Simulation summary

[PBEsol] zinc-blende Si₀.₅Ge₀.₅ (space group #216), (1 1 0) surface, 9.8 Å film, hydrogen-capped: theoretical energy gap = 1.0 eV [measured: Si0.5Ge0.5 (alloy, amorphous): optical gap 1.43 eV (film, hydrogenated a-Si,Ge:H, about 50 at.% Ge, magnetron sputtered, Tauc plot)]